## AgTe<sub>4</sub>Se<sub>7</sub> in Cm
r2SCAN+rVV10 results
formation energy: 0.1 eV per atom

## NiCr<sub>2</sub>Ti<sub>3</sub>(PO<sub>4</sub>)<sub>6</sub> in P1
r2SCAN+U results
nearest neighbours (P–O): 1.48 Å
nearest neighbours (Ti–O): 1.86 Å
nearest neighbours (Ni–O): 1.97 Å
nearest neighbours (Cr–O): 2.07 Å